Task: estimate the PBEsol result for Ag1 Au1 Cu1 In1 (space group P3m1, No. 156).
Answer: calculated Eg 0.00 eV

Task: estimate the rVV10 result for Mo1 Nb1 S8 W2 (space group Pm, No. 6).
Answer: calculated Eg 0.00 eV

Task: estimate the r2SCAN result for a (010) slab of Co3 O6 Rb1 (approximately 13 Å thick, indexed in the ordered unit cell, with Rh on the outermost Co sites).
Answer: calculated Eg 0.00 eV

Task: estimate the SCAN+rVV10 result for ordered TiTe2.5Se0.5 (space group Pm, No. 6).
Answer: calculated Eg 0.00 eV

Q: What does TPSS give for an atomically thin sheet of Ga1 Se2 (space group P-1, No. 2) (4-layer)?
A: The calculated Eg is 0.60 eV.

Q: What does PBEsol give for a (100)-oriented alpha-Na2UO4 surface (11.4 Å thick film)?
A: The calculated Eg is 1.65 eV.

Task: estimate the PBEsol result for a (110)-oriented Al1 Fe1 Mn1 W1 surface (space group F-43m, No. 216) (4.1 Å thick film).
Answer: calculated Eg 0.00 eV

Task: estimate the CAM-B3LYP result for Ca1 O6 Te1 Zn2 (space group R3, No. 146).
Answer: calculated Eg 7.13 eV

Task: estimate the GW (G0W0 from r²SCAN) result for the (001) surface of Ge3Si (space group P21/m) (13.0 Å film, hydrogen-capped).
Answer: calculated Eg 1.42 eV

Task: estimate the HSE06 result for a (11-20)-oriented Hf6 N1 O1 surface (space group R-3, No. 148) (11.0 Å thick film).
Answer: calculated Eg 0.00 eV

Task: estimate the r2SCAN result for Cu4 Ge2 S1 Se5 (space group P1, No. 1) (remark: doubtful: the gap is so narrow that the bands may be crossed or inverted).
Answer: calculated Eg 0.10 eV

Q: What does HISS give for a (010) film of Bi2InSbTe6 (about 10 Å thick (on the ordered crystal's own axes), with Ga for the outermost Sb)?
A: The calculated Eg is 0.00 eV.

Task: estimate the HSE06 result for a (10-10)-oriented Ga2 Ru1 Sc4 Zn1 surface (space group R-3m, No. 166) (6.7 Å thick film).
Answer: calculated Eg 0.00 eV

Task: estimate the LDA result for MgZrAl (space group P-62m).
Answer: calculated Eg 0.00 eV

Q: What does r2SCAN give for O4 Pd1 Pt1 Rb2 (space group Amm2, No. 38)?
A: The calculated Eg is 0.00 eV.

Task: estimate the HSE06 result for the (001) surface of SrCaAg (space group C2/m) (7.2 Å film).
Answer: calculated Eg 0.00 eV

Task: estimate the HSE06 result for the (11-20) surface of HgZn2S3 (space group R3m) (5.8 Å film).
Answer: calculated Eg 2.94 eV

Q: What does HSE06 give for Rb2InBiI6 (space group Fm-3m)?
A: The calculated Eg is 0.81 eV.

Task: estimate the v2-sregTM result for a (001) slab of C1 Th1 (roughly 8 Å in thickness, outermost Th sites occupied by Nb).
Answer: calculated Eg 0.00 eV

Q: What does HSE06 give for a (100)-oriented Ni1 Sb2 Tb1 surface (space group P4/nmm, No. 129) (8.6 Å thick film)?
A: The calculated Eg is 0.00 eV.

Q: What does HISS give for a (111) slab of Pt (roughly 9 Å in thickness, outermost Pt sites occupied by Pd)?
A: The calculated Eg is 0.00 eV.

Q: What does HSE06 give for a (101) slab of Ru5 Si4 Ta1 (~9 Å thick, indexed on the ordered crystal's axes)?
A: The calculated Eg is 0.00 eV.

Task: estimate the rMS-RPBEl result for an atomically thin sheet of Se8 Sn1 V2 Zr1 (space group C2, No. 5) (2-layer) (remark: doubtful: the cells may differ in a second way, such as a distortion that only some of them made, so their differences needn't come from the stated change).
Answer: calculated Eg 0.18 eV

Task: estimate the r²SCAN+SOC result for a (100)-oriented Ge1 La1 Ta1 surface (space group P4/nmm, No. 129) (6.1 Å thick film).
Answer: calculated Eg 0.00 eV